Computed values

| Compound | Case | Method | Result |
|---|---|---|---|
| Pt substituting for one Mo atom at a depth of 3.1 Å in Si-terminated tetragonal MoSi2(112) | - | rev-vdW-DF2 | Δz of Pt from the topmost clean-surface atoms (positive outward) -3.19 Å; off-site displacement of Pt 0.12 Å; distance between Pt and the closest Si atom 2.58 Å; distance between Pt and the closest Mo atom 3.11 Å; Bader net atomic charge Q(Pt) -1.17 e; maximum host-atom displacement 0.29 Å |
| single platinum solute atom on a substitutional site 3.6 Å below the (100) surface of copper | - | rev-vdW-DF2 | Δz of Pt from the topmost clean-surface atoms (positive outward) -3.53 Å; off-site displacement of Pt 0.03 Å; distance between Pt and the closest Cu atom 2.59 Å; Bader net atomic charge Q(Pt) -0.64 e; maximum host-atom displacement 0.08 Å |
| Pt substituting for one Al atom in the top layer of Al/Ru-terminated RuAl(110) | - | rev-vdW-DF2 | Δz of Pt from the topmost clean-surface atoms (positive outward) 0.10 Å; off-site displacement of Pt 0.10 Å; distance between Pt and the closest Ru atom 2.64 Å; distance between Pt and the closest Al atom 2.94 Å; Bader net atomic charge Q(Pt) -0.61 e; maximum host-atom displacement 0.09 Å |
| single Pt-for-Mo substitution 1.5 Å under the terminating Si plane of Mo3Si(110) | optimized geometry has Pt off its nominal site | rev-vdW-DF2 | Δz of Pt from the topmost clean-surface atoms (positive outward) -0.04 Å; off-site displacement of Pt 1.49 Å; distance between Pt and the closest Si atom 2.35 Å; distance between Pt and the closest Mo atom 2.70 Å; Bader net atomic charge Q(Pt) -1.15 e; maximum host-atom displacement 0.19 Å |
| Pt in place of one Si atom 4.6 Å below the Si-terminated NiSi2(111) surface | - | rev-vdW-DF2 | Δz of Pt from the topmost clean-surface atoms (positive outward) -4.62 Å; off-site displacement of Pt 0.00 Å; distance between Pt and the closest Ni atom 2.53 Å; distance between Pt and the closest Si atom 2.57 Å; Bader net atomic charge Q(Pt) -0.90 e; maximum host-atom displacement 0.26 Å |
| single Pt-for-Ti substitution 4.0 Å under the terminating Al plane of Al3Ti(110) | - | rev-vdW-DF2 | Δz of Pt from the topmost clean-surface atoms (positive outward) -4.06 Å; off-site displacement of Pt 0.03 Å; distance between Pt and the closest Al atom 2.65 Å; Bader net atomic charge Q(Pt) -2.51 e; maximum host-atom displacement 0.08 Å |
| CoAl(110) slab with one Pt atom substituted at the Co site 0.2 Å below its Al/Co-terminated surface | - | rev-vdW-DF2 | Δz of Pt from the topmost clean-surface atoms (positive outward) -0.07 Å; off-site displacement of Pt 0.13 Å; distance between Pt and the closest Al atom 2.52 Å; distance between Pt and the closest Co atom 2.85 Å; Bader net atomic charge Q(Pt) -2.45 e; maximum host-atom displacement 0.09 Å |
| one Pt solute atom at a top-plane substitutional site of the Mo(321) stepped surface | - | rev-vdW-DF2 | Δz of Pt from the topmost clean-surface atoms (positive outward) 0.00 Å; off-site displacement of Pt 0.03 Å; distance between Pt and the closest Mo atom 2.61 Å; Bader net atomic charge Q(Pt) -1.07 e; maximum host-atom displacement 0.10 Å |